C<sub>2</sub>SiTa [#186], pressure: 6 GPa
functional: r²SCAN
DOS at the Fermi level: 0.328 states/eV per atom